DFT results

LDA run on In4Ga4Se7Te (space group P1), neutral Ga vacancy (site 2 of 4), 32-atom cell (remark: doubtful) finished: net spin moment of the cell = 0.029 μB, largest spin moment on one atom = 0.005 μB
PBEsol run on hexagonal Pu2O3, neutral vacant Pu site (Va_Pu), periodic cell with 30 atoms finished: net spin moment of the cell = 52 μB, largest spin moment on one atom = 4.069 μB
optB86b-vdW run on RbReO4 (space group I41/a), W substituting for Re, 1 in 8 finished: net spin moment of the cell = 1.003 μB, largest spin moment on one atom = 0.201 μB
LDA run on γ-InSe (space group R3m, No. 160), Nb atom occupying an In lattice site (Nb_In) (site 2 of 2), 1 of 14 replaced finished: net spin moment of the cell = 2 μB, largest spin moment on one atom = 1.301 μB
PBEsol run on VCa3N3 (space group Cmcm, No. 63), Ti atom occupying a vanadium lattice site (Ti_V), 1 of 4 replaced (remark: doubtful) finished: net spin moment of the cell = 0.333 μB, largest spin moment on one atom = 0.109 μB
HSE12s run on Co3TeO6 (space group R3, No. 146), Li atom occupying a Co lattice site (Li_Co) (site 3 of 3), 1 of 12 replaced (remark: not the ground state) finished: net spin moment of the cell = 32 μB, largest spin moment on one atom = 2.705 μB
PBEsol run on SnSr4O6 (space group R-3c, No. 167), neutral vacant Sr site (Va_Sr) (6-fold site), periodic cell with 44 atoms finished: net spin moment of the cell = 2 μB, largest spin moment on one atom = 0.122 μB
rVV10 run on tetradymite-type Bi2Te2Se (space group R-3m, No. 166), Re atom occupying a Bi lattice site (Re_Bi), 1 of 14 replaced (remark: doubtful: the cell isn't fully relaxed) finished: net spin moment of the cell = 2 μB, largest spin moment on one atom = 1.326 μB